First-principles data

DFT-PBEsol run on Mn3Se4 (#227), keeping the Ni3Se4 lattice finished: bulk elastic modulus = 99 GPa
MACE-MPA-0 (machine-learned potential) run on In2B2PAsSb2 (#38) finished: bulk elastic modulus = 45 GPa